Calculated properties

| Formula | System | Method | Remark | IR intensity loss per cell (equivalent single line of the same peak height) [km/mol] |
|---|---|---|---|---|
| α-cristobalite SiO2(101) with 4.9 single silanols per nm² | loss peak (mostly the O-H stretch of weakly hydrogen-bonded OH bonded to Si; the higher in wavenumber of 2 such) in the infrared difference spectrum (after less before, reacting groups only, field normal to the surface, 20 cm-1 line width) of the step O-HfBr3* + H → O-HfBr2* + HBr (earlier: HfBr4 binds at O-H and loses Br as HBr), 1.6 nm² cell | r2SCAN+rVV10 | not checked against measurements; the product may have lower forms | 92 |